Simulation summary

## Na1 Rb1 Te2 Zn1 (space group C2/c, No. 15)
AM05 results
electron effective mass: 0.19 m_0

## Al1 Cd2 Na1 Te4 (space group I-42m, No. 121)
DFT-HSE06 results
electron effective mass: 0.15 m_0

## Ca2 O4 Pt1 (space group Cmmm, No. 65)
DFT-PBEsol results
electron effective mass: 1.23 m_0

## S4 Si1 Zn2 (space group I-42d, No. 122)
DFT-PBEsol results
electron effective mass: 0.39 m_0

## F1 H1 La2 Se2 (space group P-6m2, No. 187)
DFT-PBEsol results
electron effective mass: 0.37 m_0

## Hf3 O10 Sr4 (space group I4/mmm, No. 139)
DFT-PBEsol results
electron effective mass: 0.48 m_0

## C10H6Cl2N2S2 (space group P-1), at 2 GPa
optB88-vdW results
electron effective mass: 0.81 m_0

## Ge2 N2 O1 (space group Imm2, No. 44), biaxially strained by +2% in the (100) plane
DFT-PBEsol results
electron effective mass: 0.33 m_0

## C6H12Se2 (space group P-1, No. 2), external pressure of 1 GPa
r2SCAN+D3(BJ) results
electron effective mass: 2.32 m_0

## O8 S1 Se1 Te2 (space group Cm, No. 8), -0.5% [010] uniaxial strain
GLLB-SC results
electron effective mass: 0.68 m_0

## BP (space group P63/mmc), -0.75% biaxial strain in the (0001) plane
DFT (LDA) results
electron effective mass: 0.42 m_0
experimental value: unstrained BP (zincblende, F-43m): electron mass 0.67 m_e (300 K)

## C3H6N6O5 (space group P2_1/c, No. 14), external pressure of 6 GPa
rVV10 results
remark: doubtful
electron effective mass: 4.32 m_0

## S2 Se1 Te3 Zn6 (space group P3m1, No. 156)
DFT-r2SCAN results
electron effective mass: 0.15 m_0

## Ca1 K1 O4 P1 (space group P2_1/c, No. 14)
DFT-PBEsol results
electron effective mass: 0.57 m_0

## Bi2 O6 Sn1 Sr1 (space group R3, No. 146), biaxially strained by -2.4% in the (10-10) plane
DFT-r2SCAN results
electron effective mass: 1.00 m_0

## InTeCl (space group C2/m)
MGGAC results
remark: doubtful: the cells may differ in a second way, such as a distortion that only some of them made, so their differences needn't come from the stated change
electron effective mass: 0.53 m_0

## As1 Cu1 S1 (space group Pbcn, No. 60)
DFT-r2SCAN results
electron effective mass: 0.39 m_0

## Cd1 Hg1 S2 (space group Pna2_1, No. 33), biaxially strained by +0.75% in the (001) plane
DFT-HSE06 results
electron effective mass: 0.12 m_0

## Cd1 Pb1 Se4 Zn1 (space group I-4, No. 82), constrained to the CdZnSnSe4 lattice
TPSS results
electron effective mass: 0.08 m_0

## ScOBr (scandium oxybromide) (space group C2/m, No. 12)
rVV10 results
electron effective mass: 2.48 m_0

## C20H20S2 (space group P-1, No. 2), external pressure of 2 GPa
r2SCAN+D3(BJ) results
remark: doubtful
electron effective mass: 2.05 m_0

## corundum-type indium(III) oxide, under +2.25% shear between [1-100] and [11-20]
DFT-r2SCAN results
electron effective mass: 0.19 m_0
experimental value: unstrained In2O3 (Ia-3): electron mass 0.3 m_e (density-of-states)

## SrPtH4 (space group Immm), +3.38% shear strain between [001] and [100]
revTPSS results
electron effective mass: 0.28 m_0

## PbZrO3 (PZO) (space group Amm2, No. 38)
DFT-PBEsol results
electron effective mass: 0.34 m_0